{"compound": "removal of PH3 from gaseous InCl2(PH3) to leave InCl2", "method": "r2SCAN-D4//ωB97X-D3(BJ)", "remark": "not checked against measurements", "bond dissociation energy at 0 K [eV]": 0.48}
{"compound": "am-HfO2 with a surface OH concentration of 6.7 per nm²", "system": "intact adsorbed PH3, at a coverage of 0.84/nm²", "method": "r2SCAN on r2SCAN+rVV10 geometries", "remark": "one small patch, and a learned potential made the glass", "shift of the vacuum level by the adsorbate (relative to the adsorbate-free surface) [eV]": -0.20}
{"compound": "monoclinic Ga2O3", "system": "gallium-site copper, 6-fold O-coordinated Ga site, mean distance 2.00 Å, total magnetic moment 2 μB for q = 0 and 1 μB for q = -1", "method": "HISS", "remark": "the host also self-traps holes; such values missed their lab check", "vertical emission energy if radiative (hole capture at charge -1) [eV]": 1.24, "vertical photoionization energy (hole release from charge 0) [eV]": 3.41}
{"compound": "amorphous In-Ga-Zn oxide (In:Ga:Zn = 3:1:1)", "system": "O atom (bonded to 2 In and 2 Ga; 3.82 Å from the defect) at interstitial H (charge +1; as a hydroxyl; nearest metals Zn at 2.4 Å, Zn at 2.4 Å, In at 2.6 Å, Zn at 2.8 Å and Zn at 2.9 Å)", "method": "LAK on r2SCAN geometries", "remark": "such values missed their lab check; a learned potential made the glass", "quadrupole coupling C_Q of ¹⁷O [MHz]": 3.44}
{"compound": "gas-phase reaction SiCl4(CO) → SiCl4 + CO", "method": "CCSD(T)//PBE0-D3(BJ)", "remark": "not checked against measurements; a ligand is only loosely held", "bond dissociation enthalpy at 298 K [kJ/mol]": 0.8}
{"compound": "Ti(CH3CH(CH3)O)3(CH3C(CH3)O) adsorbed on Si/Ti-terminated C54-TiSi2(131) (axes a < b < c)", "method": "rev-vdW-DF2", "remark": "this method missed its lab check", "formation energy (against Ti(s), CH4(g), H2O(g) and H2(g)) [eV]": 0.94}
{"compound": "amorphous Al2O3 capacitor with TiN(001) electrodes and 5.2 excess O atoms per nm²", "system": "Al atom (bonded to 4 O at 1.75 to 1.92 Å; 2.8 Å from the defect's centre; 3.3 Å into the amorphous Al2O3 from the electrode's outer plane) at an O vacancy (1.9 Å into the amorphous Al2O3 from the electrode's outer plane) in a stack", "method": "DFT (r2SCAN)", "remark": "one small model of the interface; the stack has a lower, rebuilt form", "Bader charge of Al (ground state) [e]": 2.57, "gain of electrons on the atom with a core hole (in the bands within about 1 eV of the Fermi level)": 0.00}
{"compound": "amorphous InGaZnO4", "system": "O atom (bonded to 3 Ga and 1 Zn at 1.91 to 2.06 Å), defect-free, quenched sample 2", "method": "LAK on r2SCAN geometries", "remark": "such values missed their lab check; a learned potential made the glass", "quadrupole coupling C_Q of ¹⁷O [MHz]": -2.74}